Crystal, Symmetry, Case, Functional, Average DOS within approximately ±0.2 eV of the Fermi level [states/eV per atom]
ScNi2P2(1 0 0) surface, "I4/mmm, No. 139", slab thickness = 7.4 Å, r2SCAN+rVV10, 0.487